Pt2CuAl in P4/mmm by MS-PBEl => heat of formation -0.77 eV per atom